First-principles data

With DD-RSH-CAM, we obtain for W on La's site in cubic La2O3 (space group Ia-3) (on the 24d site with 6 O neighbours at a mean 2.45 Å) a nearest-neighbor W-O distance (charge state 0) of 1.88 angstrom, a W dopant offset from the lattice site at q = 0 of 0.84 angstrom, a nearest-neighbor W-O distance (charge state -1) of 1.95 angstrom, a W dopant offset from the lattice site at q = -1 of 0.92 angstrom, a nearest-neighbor W-O distance (charge state -2) of 1.96 angstrom and a W dopant offset from the lattice site at q = -2 of 0.93 angstrom.